Calculated properties

At the DFT-LDA level, a (111) SrTiO<sub>3</sub>/SrSnO<sub>3</sub> perovskite SL (repeating sequence of 1 then 1 cation planes, unstressed cell) (remark: not checked against measurements) shows an energy relative to 0.5 perovskite SrTiO3 + 0.5 perovskite SrSnO3 of 42.3 meV per formula unit.